{"formula": "Pt3Ge2Si2", "sg": "C2/m", "xc": "r²SCAN", "cell length a [angstrom]": 12.29, "b lattice parameter [angstrom]": 3.791, "c-axis length [angstrom]": 5.115, "calculated density [g/cc]": 11.23, "nearest-neighbor distance averaged over all atoms [angstrom]": 2.427, "lattice parameter β (conventional cell) [degrees]": 102.5}